Computed values

Compound	Symmetry	System	Theory	Result
AlB2PAs2	No. 44	uniaxial strain ∥ [010]: -1%	PBEsol	distance from Al to its farthest first-shell neighbor 2.431 Å; strain averaged over the two transverse directions 0.204 %
ZnCdAl2Cl8	No. 1	-	r²SCAN+D3(BJ)-ATM	E_f -1.56 eV per atom
AuInSn	P42/mmc	-	LDA (VWN)	density of states N(E) averaged over approximately EF ± 0.2 eV 0.353 states/eV per atom
BiSbV2O8	P2	+1.5% biaxial strain in the (100) plane	LDA	energy difference ΔE with respect to the unstrained lattice 2.053 meV/atom; ⟨σ∥⟩ (tension positive) 1.528 GPa